Simulation summary

With r2SCAN meta-GGA, we obtain for Co on Ta's site in ferroelectric LiTaO3 (R3c) a Bader charge on Co for defect charge state q = +4 of 1.75 e, a Bader charge on Co for defect charge state q = +1 of 1.84 e, a Bader charge on Co for defect charge state q = 0 of 1.80 e, a Bader charge on Co for defect charge state q = -1 of 1.73 e and a Bader charge on Co for defect charge state q = -3 of 1.43 e.
Calculations on interstitial cobalt in indium gallium zinc oxide (ZnInGaO4) (No. 160) with r2SCAN meta-GGA yield a Bader charge on Co for defect charge state q = +3 of 1.35 e, a Bader charge on Co for defect charge state q = +2 of 1.24 e and a Bader charge on Co for defect charge state q = +1 of 0.74 e.